Simulation summary

compound	space group	system	functional	remark	result
Al2 Br1 I1 S2	Cm, monoclinic	[010]–[100] shear strain: +1.2%	r2SCAN+D3(BJ)	-	E_strained − E_unstrained 0.114 meV/atom; τ 0.109 GPa
LiAlS2 (lithium aluminum disulfide)	I-42d, tetragonal	-	HISS	-	calculated lowest direct band-gap energy E_dir 5.014 eV
S3 Sb1 Y4	I4/mmm, tetragonal	-	AM05	-	volume per atom 22.6 A^3/atom
Cl1 F1 I1 La1	R3m, rhombohedral	(0001) biaxial strain, ε = +1.5%	rVV10	-	volume per atom 28.2 A^3/atom
Mg1 Ta1 Zn2	Fm-3m, cubic	-	HSE06	-	enthalpy of formation 0.28 eV atom⁻¹
Hf3Ru2Au	P4/mmm	-	r2SCAN	-	density of electronic states g(E) within roughly 0.2 eV on either side of the Fermi level 0.442 states/eV per atom
Hg1 Mg3 Te4	P-43m, cubic	-	PBEsol	-	volume per atom 33.7 A^3/atom
N4 Ru1 Ti1 W2	Pmm2, orthorhombic	-	PBEsol	without LO-TO splitting	top zone-centre optical mode 629 cm⁻¹
Al3 As3 B4 Sb4	R3m, rhombohedral	-	HSE06	doubtful: it includes the strain energy of another functional's geometry	enthalpy of formation 0.08 eV atom⁻¹
Ba2 Bi1 O6 Os1	R-3, rhombohedral	-0.75% strain applied along the [1-100] axis	MACE-MPA-0 (machine-learned potential)	not the ground state; doubtful: the cells may differ in a second way, such as a distortion that only some of them made, so their differences needn't come from the stated change; without LO-TO splitting	top zone-centre optical mode 664 cm⁻¹
As1 La1 Mn1 O6	P312, trigonal	same cell size and shape as LaMnSbO6	PET-OMat-S (machine-learned potential)	-	min. optical phonon freq. at Γ (imag. as negative) 83.32 cm⁻¹
Hg1 Mg1 S4 Zn2	R3m, rhombohedral	(0001) biaxial strain, ε = -2.4%	r2SCAN	without LO-TO splitting	top zone-centre optical mode 398 cm⁻¹